DFT (PBEsol) predicts that Ru5Ir (P4/mmm, no. 123) has a heat of formation of 0.06 eV atom⁻¹.